First-principles data

Pt2CuIn (space group I4/mmm), neutral Cu vacancy, 32-atom cell, from the pure elements
functional: HSE06
remark: doubtful: it includes the strain energy of another functional's geometry
formation energy E_f: 1.0 eV

MoSn5 (space group I4/mcm), (100) surface, 7.1 Å film
functional: r2SCAN
workfunction: 4.3 eV

HgVO3 (space group No. 2)
functional: LDA+U
V/N: 13 Å^3/atom

V10Mo (space group C2/m)
functional: r2SCAN+D3(BJ)-ATM
mean density of states in a window of roughly ±0.4 eV centred on E_F: 1.425 states/eV per atom

B-niobium pentoxide, H-for-O substitution (next to 3 Nb), 1 in 20
functional: PBEsol
remark: doubtful: the moment doesn't fit the electron count, so bands are partly filled on this k-mesh
net spin magnetisation per cell: 0.853 μB
largest on-site spin moment: 0.120 μB

BaAuCu (space group P-6m2), Cd substituting for Au, 1 in 8
functional: PBEsol
remark: doubtful
substitution energy E_sub: 0.9 eV

(010) Sr2PdO4 surface (space group No. 55), 9.8 Å film
functional: r2SCAN
calculated minimum direct energy gap: 1.018 eV

Ba2PtPd3Ga4 (space group C222), Ag substituting for Pd (5-fold site), 1 in 9
functional: PBEsol
mean density of states in a window of roughly ±0.4 eV centred on E_F: 0.528 states/eV per atom

CrGaSe3 (space group No. 9)
functional: rVV10
calculated widest band gap in the vicinity of the Fermi level: 0.516 eV
calculated HOMO-LUMO energy gap ΔE_HL: 0.516 eV

Ag3La2GaO6 (space group No. 12)
functional: HSE06
formation energy from the elements: -1.8 eV/atom

LaCu3Ge2 (space group No. 194)
functional: r2SCAN
formation energy from the elements: -0.4 eV/atom

(010) GdSeO3Cl surface (space group No. 62), 10.5 Å film
functional: HSE06
calculated band-gap energy: 5.6 eV

ZrRu2Si2, slab cut parallel to the (100) plane, about 8 Å thick (on the ordered crystal's own axes)
functional: HSE06
calculated band-gap energy: 0.0 eV

HfSnS2Te2 (space group P-3m1), neutral Sn-on-Te antisite, 24-atom cell
functional: HSEsol
mean density of states in a window of roughly ±0.4 eV centred on E_F: 0.392 states/eV per atom

Sr6Sb3O2 (space group No. 139)
functional: HISS
calculated band-gap energy: 0.0 eV

Sc6NbO12 (space group No. 148), neutral Sc monovacancy, 38-atom cell, from the pure elements
functional: PBEsol
formation energy E_f: 11.7 eV

Ge3Si3C4 (space group C2), Sb substituting for Si (site 3 of 3), 1 in 15
functional: PBEsol
mean density of states in a window of roughly ±0.4 eV centred on E_F: 0.133 states/eV per atom

(001) NaCl-type plutonium monoantimonide surface, 6.1 Å film
functional: r2SCAN
mean density of states in a window of roughly ±0.2 eV centred on E_F: 0.276 states/eV per atom
spin polarization near E_F: 91.77 %
largest on-site spin moment: 5.087 μB

(101) PdTl2 surface (space group No. 140), 8.7 Å film
functional: HSEsol+SOC
mean density of states in a window of roughly ±0.2 eV centred on E_F: 0.439 states/eV per atom

ZrNb5N6 (space group No. 155), neutral Nb monovacancy (site 2 of 2), 48-atom cell
functional: PBEsol
mean density of states in a window of roughly ±0.4 eV centred on E_F: 0.291 states/eV per atom

WO3 (space group P63/mcm), S substituting for O (next to 1 W), 1 in 18
functional: PBE0
calculated widest band gap in the vicinity of the Fermi level: 2.921 eV
calculated HOMO-LUMO energy gap ΔE_HL: 2.921 eV
measured: undoped WO3 (phase not stated): band gap = 2.7 eV (indirect, approximate)

stannite-type Cu2HgSiTe4, Ru-for-Si substitution, 1 in 5
functional: HSE06
calculated widest band gap in the vicinity of the Fermi level: 1.001 eV
calculated HOMO-LUMO energy gap ΔE_HL: 1.001 eV

HCrO2 (space group No. 9), neutral H interstitial, 32-atom cell, from the pure elements
functional: vdW-DF-C09
remark: doubtful: it includes the strain energy of another functional's geometry
formation energy E_f: 1.8 eV

Ta2NbW5 (space group No. 10), Hf-for-Ta substitution (next to 2 Nb, 2 Ta and 4 W), 12.5% Hf
functional: r2SCAN
a: 2.791 Å
unit-cell edge length b: 9.077 Å
unit-cell parameter c: 5.323 Å
avg. dopant–NN distance (8 neighbors): 2.826 Å
per-atom volume change ΔV/V_0: 0.501 %